[r2SCAN+rVV10//rev-vdW-DF2] CH₃CCH* dissociation to CH₃CC* + H* at the (110) surface of tungsten (remark: not checked against measurements): reaction energy relative to isolated adsorbed species, without coadsorbate interactions = -0.12 eV
[PBEsol ΔSCF on r2SCAN geometries] monoclinic O₂Zr in P2₁/c, pair made of fluorine at the oxygen position and scandium at the zirconium position, charge 0, on the O site with 3 Zr at 2.05 to 2.16 Å, atom: F with 2 Zr at 2.16 to 2.28 Å, 1 Sc at 2.18 Å and 4 O at 2.53 to 2.77 Å, part of the defect (remark: such values missed their lab check, which had only other elements): F 1s XPS chemical shift vs. F on the O site (q = +1) = -0.46 eV
[RPBE//r2SCAN+rVV10] SiO₂(101) (α-cristobalite, 4.9 single silanols/nm²), reaction O-H* + B(OiPr)3 → O-B(OiPr)2* + iPrOH (first ligand exchange), 1.63 nm² supercell (remark: r2SCAN+rVV10 missed its lab check on barriers): intrinsic activation energy (adsorbed state to transition state) = 1.32 eV, E_TS relative to the separated reactants = 1.72 eV, activation barrier for the reverse reaction, starting from the adsorbed products = 1.67 eV, overall barrier for reaction and desorption, taken as the largest uphill energy difference from any earlier to any later state = 1.72 eV
[r2SCAN] amorphous In-Zn oxide (In:Zn = 1:1), In atom (bonded to 5 O; 3.93 Å from the defect) at interstitial H (charge -1; as H on metal; nearest metals Zn at 1.7 Å, In at 1.9 Å, Zn at 2.9 Å, Zn at 3.3 Å and Zn at 3.4 Å) (remark: such values missed their lab check, which had only other elements; a learned potential made the glass; usually not the lowest form at this charge; includes a lasting rearrangement of the glass): QCC C_Q for In-115 = -167 MHz, electric field gradient asymmetry parameter = 0.65
[optB88-vdW//rev-vdW-DF2] decomposition of SiH₂I₂* to SiH₂I* + I* over silicon-terminated NbSi₂(101̄2) with preadsorbed fluorine (16.3 atoms/nm²), surface cell area 1.53 nm² (remark: the same calculation in rev-vdW-DF2 missed its lab check on clean surfaces' barriers; the layer has a lower arrangement that the search missed; the surface itself rearranges; the layer rearranges into a higher form than its reference, and a lower one may exist; may include a further rebuilding of the surface; only an estimate, as no saddle converged): TS energy vs. gas-phase reactant = 1.79 eV
[r2SCAN molecular dynamics] Cl-passivated Si(100) (2×1), one Cl per dimer atom, after 3.4 per nm² of Cl-to-F exchange, one impact of a neutral 25 eV Ar atom, incident along the surface normal, aim point 0.1 Å from the topmost Si, trajectory 0.58 Å from F (1.5 Å above the top) and 0.10 Å from a top Si, T = 0 K, depth measured down from the topmost host atom (negative above) (remark: one trajectory, not a mean): increase in potential energy at t = 343 fs = 10.23 eV, increase in potential energy at t = 469 fs = 9.27 eV
[PBE0-D3(BJ)//ωB97X-D3(BJ)] gas-phase ion-pair formation e⁻ + LaH(OiPr)2 → LaH(OiPr)⁺ + OiPr⁻ + e⁻ (remark: not checked against measurements): 0 K thermochemical limit for the reaction = 8.11 eV
[r2SCAN+rVV10] Si,Ce co-doped antipolar orthorhombic Pbca HfO₂ with 3.12% Si and 3.12% Ce on the cation sites, no applied stress, one SQS realization with cell contents Hf₃₀SiCeO₆₄: ECN(O) = 3.3, average bond length l_av of O = 2.113 Å
[HSE06 band edges on the r2SCAN+rVV10 line-up] short-circuited Ir(111)/Hf₀.₅Zr₀.₅O₂(111)/Ir(111) capacitor with the film in the ferroelectric Pca2_1 phase, monodomain ordered-alloy ferroelectric 10 cation layers thick, fcc Ir constrained to its in-plane lattice, abrupt interfaces, polarization with respect to Fm-3m fluorite (remark: this method missed its lab check): n-type Schottky barrier with polarisation pointing away from the interface = 2.58 eV, E_C − E_F at the interface that the polarisation points towards = 2.73 eV, Φ_p (P pointing away from the interface) = 3.16 eV, hole barrier height for polarization directed toward the interface = 3.01 eV
[r2SCAN] C_O + H near the a-Al₂O₃/bixbyite-In₂O₃(001) interface, in the bixbyite In₂O₃ region, d = 6.2 Å from interface 1 (remark: one site in one model; shallow levels aren't counted; the passivant doesn't stay bonded at the defect; includes a wider rearrangement of the stack; its depth differs with its charge): equilibrium charge state (E_F at the VBM of bixbyite-phase In₂O₃) = 7 e, energetically favored defect charge for a Fermi energy at the bottom of the bixbyite In₂O₃ conduction band = 3 e
[HSE06] O-deficient, C-doped monoclinic HfO₂ (P21/c), 3.12% of anion sites holding C and 3.12% of O sites empty for charge neutrality, no external stress, supercell composition Hf₃₂C₂O₆₀ (remark: not checked against measurements): average high-frequency dielectric constant ε_∞ = 4.43
[PBEsol on rescaled r2SCAN geometries] NiSi in Pnma, free-standing 1.17 nm thick (010) film, 7 atomic layers, with 3.5 Cl atoms/nm² adsorbed in an ordered layer on the top face (remark: not checked against measurements): adsorption energy per Cl atom relative to ½ Cl₂ (negative = bound, no ZPE) = -2.11 eV
[RPBE//rev-vdW-DF2] CF₃C(O)CHC(CF)O adsorbed on the Al/Cu-terminated (001) surface of η2-CuAl, indexed with b < c < a (remark: the same calculation in rev-vdW-DF2 missed its lab check): reaction energy of formation from gaseous H₂O, CH₄, HF and H₂ = 9.37 eV
[HSE06] N vacancy with added O near the Al₂O₃/Al₀.₂₅Ga₀.₇₅N(0001) interface, d = 1.5 Å into Al₀.₂₅Ga₀.₇₅N, interface 1: Ga-polar Al₀.₂₅Ga₀.₇₅N(0001)/Al₂O₃ (remark: one site in one model; the defect moves or rebonds away from this site; not checked against measurements): reaction energy ΔE of passivation by atom exchange with O₂ molecules, for a Fermi level in the middle of the Al₀.₂₅Ga₀.₇₅N band gap (ΔE < 0 if exothermic) = -4.56 eV, passivation reaction energy (negative if exothermic) from H2O, releasing H2 (Fermi level at mid-gap of Al0.25Ga0.75N) = -1.94 eV
[r2SCAN] amorphous ternary oxide containing indium and gallium in a mole ratio of 2 to 1, Ga atom (bonded to 5 O; 3.75 Å from the defect) at an O vacancy with one H 2.6 Å away (charge -1; as H on metal; the missing O was bonded to 2 In and 1 Ga; the metals nearest to the vacant site are In at 1.4 Å, In at 1.9 Å, Ga at 2.2 Å, In at 3.4 Å and In at 3.4 Å) (remark: such values missed their lab check; a learned potential made the glass; metals trap two of the electrons, and in HSE06 such forms are almost never as stable as charge +1): ⁷¹Ga quadrupolar coupling constant C_Q = 27.1 MHz, electric field gradient asymmetry parameter = 0.61
[r2SCAN on HSE06 geometries] zircon-type O₄SiZr, oxygen divacancy, charge +1, spin 1/2, about C2v symmetry, nucleus: O with 1 Si at 1.63 Å and 2 Zr at 2.05 to 2.29 Å, 5.52 Å from the atom with the most spin, mean of 2 alike: ¹⁷O quadrupolar coupling constant C_Q = -2.86 MHz, N↑ − N↓ in the atom's Voronoi cell = 0.004 electrons
[HSE06 on r2SCAN geometries] amorphous In-Ga-Zn oxide (In:Ga:Zn = 2:1:3), O atom (bonded to 4 Zn; 3.24 Å from the defect) at an O vacancy (charge 0; the missing O was bonded to 2 In and 1 Zn; nearest metals In at 1.7 Å, In at 2.2 Å, Zn at 2.4 Å, In at 3.0 Å and In at 3.1 Å) (remark: such values missed their lab check; a learned potential made the glass): ¹⁷O NMR quadrupolar coupling parameter C_Q = 3.04 MHz
[LDA] antipolar o-ZrO₂ (Pbca) with 12.5% Tb cation substitution compensated by 3.12% vacancies on the O sublattice, no applied stress, one SQS realization with cell contents Zr₂₈Tb₄O₆₂ (remark: not checked against measurements): pseudocubic lattice parameter, shortest axis = 5.056 Å, intermediate-length cell edge in the pseudocubic setting = 5.098 Å, length of the longest pseudocubic cell edge = 5.192 Å
[binary-encounter-Bethe (BEB) theory on Hartree-Fock orbitals with an ωB97M-V threshold] gaseous Ru(MeCp)(dmpd), name: (2,4-dimethylpentadienyl)(methylcyclopentadienyl)ruthenium (remark: not checked against measurements): electron-impact ionization rate constant (Maxwellian EEDF, T_e = 2 eV) = 2.3e-15 m³/s, electron-impact ionization rate constant (Maxwellian EEDF, T_e = 3 eV) = 1.2e-14 m³/s, electron-impact ionization rate constant (Maxwellian EEDF, T_e = 5 eV) = 6.2e-14 m³/s
[HSE06] V_Si near the SiO₂/Si₀.₂₅Ge₀.₇₅(001) interface (Si₀.₂₅Ge₀.₇₅ strain-relaxed), Si₀.₂₅Ge₀.₇₅ side of interface 1, d = 8.0 Å, NN = 3 Ge + 1 Si (remark: one site in one model): total spin magnetisation in charge state -3 = 1 μ_B, shortest Ge···Ge separation across the vacancy, charge state -3 = 3.21 Å, maximum on-site spin moment from Hirshfeld partitioning, on Ge, charge state -3 = 0.20 μ_B
[r2SCAN molecular dynamics] bare In0.5Ga0.5As(110), recoil ejection of As from the surface, kick 25° from the outward normal at a random open azimuth to the As atom, which has 2 As-In and 1 As-Ga bonds to the surface and is outermost, 1.46 nm² cell at 0 K, one trajectory after a recoil of 7.719 eV: mag. moment on the As (atomic spheres, 13.31 fs) = 0.00 μ_B, mag. moment on the As (atomic spheres, 26.93 fs) = 0.00 μ_B, mag. moment on the As (atomic spheres, 46.17 fs) = 0.62 μ_B, mag. moment on the As (atomic spheres, 65.87 fs) = 0.95 μ_B, mag. moment on the As (atomic spheres, 91.4 fs) = 1.04 μ_B, mag. moment on the As (atomic spheres, 119.95 fs) = 1.12 μ_B
[r2SCAN+rVV10] amorphous porous organosilicate (SiCOH) with a 2:3 molar ratio of methyl groups to silicon (Si₂₇C₁₈O₄₅H₅₄ structural model), reaction Si-CH3 + HBr → Si-Br + CH4 of one molecule with one Si-CH3 bond, a single 1.84 Å bond, picked for its low TS energy, between the attacked Si (bound to 3 O, 1 C) and the leaving C (bound to 3 H, 1 Si, angles to the bond 111°, 111°, 111°) (remark: this method missed its lab check on reaction energies; the glass is a bond-switching model): Gibbs free energy of reaction at 25 °C with the byproduct released to the gas phase and each gas at 1 bar = -0.92 eV, Gibbs free energy of reaction at 400 °C with the byproduct released to the gas phase and each gas at 1 bar = -0.88 eV, Gibbs free energy of reaction at 900 °C with the byproduct released to the gas phase and each gas at 1 bar = -0.79 eV
[LC-ωPBE-D3(BJ)/SMD//B3LYP-D4] H₂O₂-mediated oxidation of the SiGe model compound SiH(GeH₃)(OH)–H at the Si–H bond in water, stepwise oxidation mechanism, 3 additional explicit waters, etchant concentration 1 mol/L (remark: this method missed its lab check; the change with temperature is unreliable): log10 k (Eyring, per bond, k in s⁻¹, 80 °C, 1 M etchant) = -10.3
[r2SCAN] hexagonal La₂O₃ in P3̄m1, palladium hopping between interstitial positions, path: the lowest for long-range travel within one plane, charge 0 (remark: not checked against measurements): migration barrier = 0.12 eV
[HSE06+D3(BJ)//r2SCAN+rVV10] a 6-atom Pd cluster on monolayer 1T-SnS2, unreacted with the surface (remark: the same calculation in r2SCAN+rVV10 missed its lab check; a larger cell may hold a lower, longer shape; rests on an intact structure that is metastable against reacting with the surface; the flat form isn't level): energy of the heaped or upright form relative to the flat-lying form = 1.09 eV
[r2SCAN] C in Fd3̄m, pair made of a substitutional boron atom and a hydrogen interstitial defect, total spin moment of 1 μB in the -1 charge state and 0 μB in the -2 charge state (remark: the pair isn't bound at some charges; one charge would lose its carrier to a band; such values missed their lab check): full width at half maximum of the emission band at 0 K for hole capture at charge -2 = 0.27 eV
[r2SCAN+rVV10] Ruddlesden-Popper Sr₄Ti₃O₁₀ with Ti-site Sn substitution (x = 2/2 per formula unit), lowest arrangement found, stress-free, space group Cmce, the ideal Ruddlesden-Popper cell's axes a ≤ b (remark: not checked against measurements; the Ruddlesden-Popper cell can't hold tilts that may lower it; functionals give different space groups): lattice constant a = 3.923 Å, b-axis length = 3.923 Å, unit-cell dimension c = 28.510 Å, V_f.u. = 219.40 Å3, average bond angle at the anions bridging octahedra = 172.0 degrees
[r2SCAN] h-BN in P63/mmc, Mg on B's site next to Mg on B's site, at the measured lattice, charge -2: atoms-in-molecules (AIM) charge of one nitrogen atom 2.8 Å from the defect's center = -2.20 e, B Bader charge (mean of 2 atoms, 2.8 Å from defect centre) = 2.21 e, atoms-in-molecules (AIM) charge of one nitrogen atom 2.9 Å from the defect's center = -2.24 e, N Bader charge (mean of 2 atoms, 3.1 Å from defect centre) = -2.21 e, atoms-in-molecules (AIM) charge of one boron atom 3.3 Å from the defect's center = 2.19 e, atoms-in-molecules (AIM) charge of one boron atom 3.4 Å from the defect's center = 2.20 e
[PBEsol] OH-covered monoclinic HfO₂(1̄11) (2.3 terminal OH nm⁻², 2.3 bridging OH nm⁻²), band of the bend of OH bonded to Hf and Zr (mixed with the Zr-O stretch of OH bonded to Hf and Zr; symmetric Hf-O stretch of OH bonded to two Hf; the lower in wavenumber of 2 such; one mode per cell) at the reacting site after the step O-H* + ZrCl4 → O-ZrCl3* + HCl, cell area 1.3 nm² (remark: such values missed their lab check in r2SCAN+rVV10; the product may have lower forms; less sure, as it couples to atoms that were held): wave number (harmonic) = 471 cm⁻¹
[RPBE//rev-vdW-DF2] Mo(NH₂)(CO)₅_ads → Mo(NH₂)(CO)₄_ads + CO_ads on Mo₂N(001) (β phase, Mo/N surface termination) (remark: this method puts whole depositions too far uphill; a ligand is bound by another atom than usual): reaction energy relative to isolated adsorbed species, without coadsorbate interactions = -1.57 eV
[HISS] missing O atom near the interface of noncrystalline SiO₂ with the β-Ga₂O₃(2̄01) surface, 5.1 Å into the amorphous SiO2 from interface 1, total charge +1, reaction: Si-H-Si → Si-Si + H on a nearby anion (remark: one path at one site in one model; the products have a lower arrangement; not checked against measurements): E_a,rev = 1.91 eV, energy difference between final and initial states, E_f − E_i = 0.76 eV
[HSE06 on r2SCAN geometries] Ru interstitial in a-CaMgSi₂O₆, most stable site in each amorphous cell, cell-averaged (remark: not checked against measurements; a learned potential made the glass): (4+/3+) CTL above the VBM = 1.02 eV, (3+/2+) CTL above the VBM = 2.13 eV, (2+/0) CTL above the VBM = 3.71 eV, (0/-) CTL above the VBM = 4.09 eV